DFT results

| formula | system | functional | remark | common logarithm of the rate constant of the back reaction in s⁻¹ per site, at 300 °C and unit coverages |
|---|---|---|---|---|
| the reaction Rh(hfac)* + O* → Rh(CF3C(O)CC(CF3)O)* + OH* on Rh(100) | hfac: hexafluoroacetylacetonate | harmonic transition-state theory on optB88-vdW//rev-vdW-DF2 | the same calculation in rev-vdW-DF2 missed its lab check on barriers; a bond is so stretched that an adsorbate may be little more than its pieces; a ligand is bound by another atom than usual; the barrier may be too low, as DFT didn't follow the whole path | 1.4 |